[r²SCAN on r²SCAN+rVV10 geometries] Pca2_1 ZrO₂ (001) slab in vacuum (6 cation layers), polarization along c, 1 OH⁻ adsorbed on the positive surface and 1 H⁺ on the negative surface per 27 Å² cell (remark: not checked against measurements): surface energy (mean of both faces, relative to the crystal and free H2O at 0 K) = 1.23 J/m², energy relative to the bulk monoclinic (P21/c) phase and free H2O at 0 K = 391.9 meV per cation, energy of the crystal that it was cut from relative to the bulk monoclinic (P21/c) phase = 50.0 meV per cation
[r²SCAN+rVV10//rev-vdW-DF2] VSi₂ in P6₂22, hexagonal, (101̄3) face, outer planes as cut: Si/V2/Si/Si2 at depths of 0.0/0.3/0.7/1.0 Å (remark: not checked against measurements): surface energy (at mid-range chemical potentials) = 3.06 J/m²
[r²SCAN+rVV10] a free-standing (001) film of 4 cation layers cut from antipolar orthorhombic (Pbca) HfO2, indexed on a 10.0 × 5.2 × 5.0 Å cell, bare (remark: not checked against measurements): surface energy (mean of both faces) = 2.19 J/m², energy relative to the bulk monoclinic (P21/c) phase = 914.1 meV per cation, energy of the crystal that it was cut from relative to the bulk monoclinic (P21/c) phase = 24.0 meV per cation, magnitude of the difference between its faces' vacuum levels = 0.00 eV
[one-shot HSE06 on r²SCAN+rVV10 orbitals and geometries] substrate-free Hf₀.₅Zr₀.₅O₂ film 6 cation layers thick, cut parallel to the (110) plane of the tetragonal P42/nmc crystal, indices based on a 3.6 × 3.6 × 5.2 Å unit cell, layered Hf/Zr ordering, 1 adsorbed H₂O per face, 26 Å² surface cell (remark: the same calculation in r2SCAN+rVV10 missed its lab check; it may have no barrier to the lower form; only metastable): surface energy (mean of both faces, relative to the crystal and free H2O at 0 K) = 0.75 J/m², energy change from the bare film (per H2O taken up, negative if favorable) = -1.735 eV
[DFT-PBEsol] AlRu in Pm3̄m, cubic, (2 -1 1) surface, unreconstructed, vicinal to Al-ended (100), second lowest-energy edge termination in PBEsol at midway chemical potentials, whose least coordinated atom is Al with 4 neighbours, with 1 more Al atom per period than the crystal and its terraces would have (remark: not checked against measurements): surface energy (chemical potentials midway between the pure elements' limits) = 2.53 J/m²
[r²SCAN+rVV10] 6-cation-layer rutile (P42/mnm) TiO₂(101) slab in vacuum, uncovered surfaces (remark: not checked against measurements): surface energy (mean of both faces) = 1.46 J/m², magnitude of the difference between its faces' vacuum levels = 0.01 eV
[r²SCAN+rVV10] substrate-free film of 7 cation layers cut parallel to (101̄0) from a wurtzite-type AlN crystal (P63mc), uncovered surfaces (remark: not checked against measurements): surface energy (mean of both faces) = 2.64 J/m², energy relative to the bulk wurtzite (P63mc) phase = 363.3 meV per cation, magnitude of the difference between its faces' vacuum levels = 0.00 eV
[LDA on r²SCAN+rVV10 geometries] a free-standing (110) film of 10 cation layers cut from rock salt (Fm-3m) ZnO, bare (remark: not checked against measurements): surface energy (mean of both faces) = 1.83 J/m², energy relative to the bulk wurtzite (P63mc) phase = 509.3 meV per cation, energy of the crystal that it was cut from relative to the bulk wurtzite (P63mc) phase = 216.6 meV per cation, magnitude of the difference between its faces' vacuum levels = 0.00 eV
[RPBE//rev-vdW-DF2] AlPd in P2₁3, cubic, (110) face, outer planes as cut: Al/AlPd/Pd/Pd at depths of 0.0/0.7/1.4/1.7 Å (remark: not checked against measurements): surface energy = 1.51 J/m²
[RPBE//rev-vdW-DF2] CoSi in P213, (110) surface, outer planes as cut: CoSi/Si/Si/CoSi at depths of 0.0/0.6/1.0/1.6 Å (remark: not checked against measurements): surface energy (at mid-range chemical potentials) = 2.10 J/m²
[RPBE//rev-vdW-DF2] HfSi in Pnma, orthorhombic, (101) face, outer planes as cut: Si/Hf/Hf/Hf at depths of 0.0/0.1/1.1/1.5 Å, axes: 6.9 × 3.8 × 5.2 Å (remark: not checked against measurements): surface energy (at mid-range chemical potentials) = 2.33 J/m²
[rev-vdW-DF2] ZrAl3 in I4/mmm, (103) surface, outer planes as cut: Al/Zr/Al/Al at depths of 0.0/0.5/0.8/1.2 Å, axes: 4.0 × 4.0 × 17.3 Å (remark: not checked against measurements): surface energy (at mid-range chemical potentials) = 2.00 J/m², surface energy (Al-poor limit) = 2.03 J/m², surface energy (Al-rich limit) = 1.96 J/m²
[r²SCAN on r²SCAN+rVV10 geometries] a free-standing (0001) film of 4 cation layers cut from layered hexagonal (P63/mmc) GaN, indexed on a 3.3 × 3.3 × 4.7 Å cell, bare (remark: not checked against measurements): surface energy (mean of both faces) = 0.41 J/m², energy relative to the bulk wurtzite (P63mc) phase = 619.4 meV per cation, energy of the crystal that it was cut from relative to the bulk wurtzite (P63mc) phase = 498.2 meV per cation, magnitude of the difference between its faces' vacuum levels = 0.03 eV
[RPBE//rev-vdW-DF2] Al3Ti in I4/mmm, (110) surface, outer planes as cut: Al2/AlTi/Al2/AlTi at depths of 0.0/1.4/2.7/4.1 Å, axes: 3.8 × 3.8 × 8.6 Å (remark: not checked against measurements): surface energy (at mid-range chemical potentials) = 1.20 J/m²